We ran DFT (r2SCAN) on the (021) surface of TiMnSi2 (space group Pbam) and found that its work function is 4.58 eV.